{"compound": "ordered Ga0.75Al0.25N", "space_group": "Pm", "system": "Pm order with 33% unlike pairs", "method": "DFT (PBEsol)", "E_rel (reference: Pm ordering, 38% unlike pairs) [meV atom⁻¹]": 0.191}
{"compound": "ordered Mg0.25Zn0.75O", "space_group": "Cm", "system": "P3m1 order", "method": "rigid-ion Morse (force field)", "E_rel (reference: Pm ordering, 38% unlike pairs) [meV atom⁻¹]": 0.498}
{"compound": "ordered Ga0.25Al0.75N", "space_group": "Cm", "system": "Cm order", "method": "DFT-LDA", "remark": "doubtful: it includes the strain energy of another functional's geometry", "E_rel (reference: Pm ordering, 38% unlike pairs) [meV atom⁻¹]": 1.198}